Calculated properties

Task: estimate the HSE06 ΔSCF on r2SCAN+rVV10 geometries result for a surface Hf atom (bonded to 7 O, and to Cl of the adsorbate; 3.3 Å below the adsorbate-free surface's top heavy atom) beside intact adsorbed SiMeCl3 on amorphous HfO2 bearing 6.7 OH groups per square nanometer (coverage 0.84 per nm²) (remark: its lab check passed, but had no case like this; one small patch, and a learned potential made the glass; its calibration, in a metal, may not carry over; at best metastable, as a reacted form is lower; a bond of the surface opens; less sure for a transition metal in a compound).
Answer: Hf 4f7/2 binding energy (referenced to the vacuum level of the adsorbate-free surface, calibrated to one measured line) 20.96 eV